Crystal  Case  Method  Remark  Result
amorphous HfO₂ surface with an OH density of 6.7 nm⁻²  reaction [C7H5O2]* + Hf(NMe2)4 → NMe2* + [C7H5O2]Hf(NMe2)3* (Hf(NMe2)4 = tetrakis(dimethylamido)hafnium) at a full inhibitor layer of benzoic acid (bound by PhCOOH + OH* → C7H5O2* + H2O; 5.0 per nm²), less one molecule per cell,, 1.19 nm² supercell, gas pressure 10 Pa  transition-state theory on optB88-vdW//r²SCAN+rVV10  not checked against measurements; from a constrained structure, not a true saddle; one patch of a glass that a learned potential made; the final products' energy is unknown; with estimated vibrations  log₁₀ of the net reaction rate per surface site (s⁻¹) at 150 °C, side reactions ignored -42.3; log₁₀ of the net reaction rate per surface site (s⁻¹) at 250 °C, side reactions ignored -35.7; log₁₀ of the net reaction rate per surface site (s⁻¹) at 350 °C, side reactions ignored -31.2
bare TiN(100)  RuO4 adsorbed on a full inhibitor layer of hexafluoroacetylacetone (enol) (bound by Hhfac → C5HO2F6* + ½ H2; 2.8 per nm²), less one molecule per cell,, 1.78 nm² cell  transition-state theory on optB88-vdW//r²SCAN+rVV10  not checked against measurements; its electronic state is in doubt; with estimated vibrations  Arrhenius desorption activation energy of the intact molecule at 250 °C 6.67 eV; log10 of the molecular desorption rate constant in s⁻¹ at 150 °C -61.6; log10 of the molecular desorption rate constant in s⁻¹ at 250 °C -46.4; log10 of the molecular desorption rate constant in s⁻¹ at 350 °C -36.1
bare Cu(111)  reaction Ru(EtCp)2 → C14H17Ru* + H* (by C-H scission; Ru(EtCp)2 = bis(ethylcyclopentadienyl)ruthenium) at a full inhibitor layer of butanoic acid (bound by nPrCOOH → C4H7O2* + ½ H2; 6.1 per nm²), less one molecule per cell,, 1.48 nm² cell  r²SCAN+rVV10  an unconfirmed saddle; the inhibitors move aside, over an unknown barrier  transition-state C–H distance (reacting atoms) 1.84 Å; transition-state H–Cu distance (reacting atoms) 1.82 Å; transition-state C–Cu distance (reacting atoms) 2.20 Å
clean W(110)  reaction C3H4F3S* → C3H3F3 + SH* at a full inhibitor layer of CF3C2H4SH (bound by CF3C2H4SH → C3H4SF3* + ½ H2; 6.1 per nm²), 1.48 nm² of surface per supercell  rev-vdW-DF2//r²SCAN+rVV10  r2SCAN+rVV10 missed its lab check on layers' densities and losses; a lower path may exist; from a constrained structure, not a true saddle; the products lie above the transition state; the saddle may be that of another motion  activation energy barrier 1.08 eV
amorphous SiO₂ surface with an OH density of 4.1 nm⁻²  reaction O-H* + Ru(EtCp)2 → O-Ru(EtCp)* + EtCpH (Ru(EtCp)2 = bis(ethylcyclopentadienyl)ruthenium) at a full inhibitor layer of (dimethylamino)dimethyl(3,3,3-trifluoropropyl)silane (bound by SiMe2(C2H4CF3)(NMe2) + H* → SiC5H10F3* + C2H7N; 2.1 per nm²), 1.45 nm² of surface per supercell  r²SCAN+rVV10  not checked against measurements; one patch of a glass that a learned potential made; the slab has a lower form  energy of the adsorbed products relative to the separated reactants 1.27 eV
disordered RuO2 layer on Ru(0001), with 3.8 OH per nm² (a model of ruthenium's native oxide)  reaction HfCp2Cl2 → Hf(C5H5)Cl2* + C5H5* (with further changes of bonds; HfCp2Cl2 = dichlorobis(cyclopentadienyl)hafnium), 1.57 nm² cell, gas at 10 Pa  transition-state theory on optB88-vdW//r²SCAN+rVV10  r2SCAN+rVV10 missed its lab check on sticking probabilities; a lower path may exist; includes a rearrangement of the surface; its electronic state is in doubt; one patch of a glass that a learned potential made; other bonds change too; with estimated vibrations  log10(k/s⁻¹) from the adsorbed state at 250 °C 5.1
clean Ru(0001)  reaction [C8H17S]* + RuO4 → [C8H17S]ORuO3* at a full inhibitor layer of 1-octanethiol (bound by OctSH → C8H17S* + ½ H2; 5.7 per nm²), 1.57 nm² supercell, gas pressure 10 Pa  transition-state theory on rev-vdW-DF2//r²SCAN+rVV10  not checked against measurements; from a constrained structure, not a true saddle; the adsorbed precursor is ionized, so this holds only at about one per cell; the top may be a constrained point on the way into the layer; with estimated vibrations  log10(k/s⁻¹) from the adsorbed state at 250 °C -0.6